Computed values

DFT-HSE06 run on Al2Cu3Ti (#194), neutral V(Ti) defect, 48-atom supercell, referenced to the pure elements (remark: doubtful: it includes the strain energy of another functional's geometry) finished: formation energy E_f = 2.31 eV
DFT-r2SCAN run on ZrRh6Ge4 (P-6m2), neutral Rh-on-Ge antisite (9-fold site), 33-atom cell, from the pure elements finished: formation energy E_f = 4.13 eV
DFT-r2SCAN run on GaAl6BN8 (F-43m), neutral Ga interstitial, 32-atom cell, from the pure elements finished: formation energy E_f = 5.23 eV
optPBE-vdW run on Au13Pt2 (#2), neutral V(Au) defect (site 6 of 7), 30-atom supercell, Au-rich conditions (remark: doubtful: it includes the strain energy of another functional's geometry) finished: formation energy E_f = 0.38 eV
DFT (LDA) run on AlIn5Sb6 (#115), neutral Sb(In) defect (site 2 of 3), 24-atom supercell, referenced to the pure elements (remark: doubtful: it includes the strain energy of another functional's geometry) finished: formation energy E_f = 1.47 eV
DFT-HSE06 run on Al4Ni3Pt (#139), neutral V(Pt) defect, 32-atom supercell, referenced to the pure elements (remark: doubtful: it includes the strain energy of another functional's geometry) finished: formation energy E_f = 2.50 eV
DFT-HSE06 run on Ge3Ta2Ti3 (#193), neutral V(Ti) defect, 32-atom supercell, referenced to the pure elements (remark: doubtful: it includes the strain energy of another functional's geometry) finished: formation energy E_f = 2.65 eV
DFT-HSE06 run on Ge3NZr5 (#193), neutral Zr(Ge) defect, 36-atom supercell, referenced to the pure elements (remark: doubtful: it includes the strain energy of another functional's geometry) finished: formation energy E_f = 3.92 eV
PET-OMat-S (machine-learned potential) run on Ag3K3Sb2 (#166), neutral V(Ag) defect, 32-atom supercell, referenced to the pure elements finished: formation energy E_f = 0.67 eV
r²SCAN+D4 run on Cd6S2Se5Zn (#160), neutral V(Cd) defect (site 5 of 6), 42-atom supercell, referenced to the pure elements (remark: doubtful: it includes the strain energy of another functional's geometry) finished: formation energy E_f = 4.38 eV
TM run on TlAsTe2 (R3m), neutral Te vacancy (site 2 of 2), 28-atom cell, from the pure elements (remark: doubtful: it includes the strain energy of another functional's geometry) finished: formation energy E_f = 1.83 eV
BEEF-vdW run on Cd4ZnS4Te (Imm2), neutral Cd interstitial, 30-atom cell, from the pure elements (remark: doubtful: it includes the strain energy of another functional's geometry) finished: formation energy E_f = 2.67 eV
DFT-HSE06 run on TaRuP (Pnma), neutral Ta vacancy, 24-atom cell, from the pure elements (remark: doubtful: it includes the strain energy of another functional's geometry) finished: formation energy E_f = 2.93 eV
TM run on PtTe2Ti6 (#189), neutral Pt(Te) defect, 27-atom supercell, referenced to the pure elements (remark: doubtful: it includes the strain energy of another functional's geometry) finished: formation energy E_f = 0.47 eV
SOGGA run on S2Sc3Si (#71), neutral S(i) defect, 30-atom supercell, referenced to the pure elements (remark: doubtful: it includes the strain energy of another functional's geometry) finished: formation energy E_f = 0.88 eV
DFT (LDA) run on Au5MnZn2 (#55), neutral V(Au) defect (site 1 of 3), 32-atom supercell, referenced to the pure elements (remark: doubtful: it includes the strain energy of another functional's geometry) finished: formation energy E_f = 1.61 eV
DFT-HSE06 run on HfSn4S9Se, neutral Se-on-S antisite (site 3 of 9) in a sheet, 30-atom cell, from the pure elements finished: formation energy E_f = 0.17 eV
BEEF-vdW run on Mg3VO4 (P2/c), neutral V-on-Mg antisite (site 2 of 3), 32-atom cell, from the pure elements (remark: doubtful: it includes the strain energy of another functional's geometry) finished: formation energy E_f = 2.36 eV
DFT-r2SCAN run on Cu2GeSb2SiZr2 (#115), neutral Zr(Ge) defect, 32-atom supercell, referenced to the pure elements finished: formation energy E_f = 2.14 eV
PET-OMat-S (machine-learned potential) run on C2N2NbTa3 (#187), neutral V(C) defect, 32-atom supercell, referenced to the pure elements finished: formation energy E_f = 1.76 eV
DFT-r2SCAN run on C5Hf6N2Ti (#8), neutral V(Hf) defect (site 4 of 6), 42-atom supercell, referenced to the pure elements finished: formation energy E_f = 8.87 eV
PBEsol+D3 run on Al5As4GaSb2 (#3), neutral Ga(i) defect, 24-atom supercell, referenced to the pure elements (remark: doubtful: it includes the strain energy of another functional's geometry) finished: formation energy E_f = 1.96 eV
rSCAN run on TaPtAl (F-43m), neutral Al-on-Pt antisite, 24-atom cell, from the pure elements (remark: doubtful: it includes the strain energy of another functional's geometry) finished: formation energy E_f = 5.27 eV
r²SCAN+D3(BJ)-ATM run on ordered ZnS0.125Se0.875 (#156), neutral V(Se) defect (site 5 of 7), 48-atom supercell, referenced to the pure elements finished: formation energy E_f = 4.03 eV
DFT-PBEsol run on Ag3VS3Se (R3m), neutral Ag interstitial, 32-atom cell, from the pure elements finished: formation energy E_f = 0.87 eV
r²SCAN+rVV10 run on Fe2GeHf (#225), neutral V(Ge) defect, 32-atom supercell, referenced to the pure elements (remark: doubtful: it includes the strain energy of another functional's geometry) finished: formation energy E_f = 6.54 eV
SOGGA run on Al3As6Ga2In (#25), neutral In(As) defect (next to 4 Al), 24-atom supercell, referenced to the pure elements (remark: doubtful) finished: formation energy E_f = 3.16 eV
r²SCAN+SOC run on As4S3SiY8 (#166), neutral S(As) defect (site 1 of 2), 32-atom supercell, referenced to the pure elements (remark: doubtful: it includes the strain energy of another functional's geometry) finished: formation energy E_f = -0.92 eV
DFT-HSE06 run on Pd5Sn7 (I4mm), neutral O interstitial, 36-atom cell, Sn-rich (remark: doubtful: it includes the strain energy of another functional's geometry) finished: formation energy E_f = -1.09 eV
DFT (LDA) run on Cd2Cs3Pb2Rb (#6), neutral V(Pb) defect (site 2 of 2), 32-atom supercell, referenced to the pure elements (remark: doubtful: it includes the strain energy of another functional's geometry) finished: formation energy E_f = 1.90 eV
DFT-HSE06 run on C2N3Ta4W (#156), neutral V(N) defect (site 1 of 3), 40-atom supercell, referenced to the pure elements (remark: doubtful: it includes the strain energy of another functional's geometry) finished: formation energy E_f = 4.19 eV
r²SCAN+rVV10 run on FePd9Ag2 (P4/mmm), neutral Pd vacancy (site 2 of 4), 24-atom cell, from the pure elements (remark: doubtful: it includes the strain energy of another functional's geometry) finished: formation energy E_f = 1.33 eV